Simulation summary

* ordered Cs$_{0.2}$K$_{0.8}$Cl [Immm, orthorhombic]: PBEsol bulk modulus 17 GPa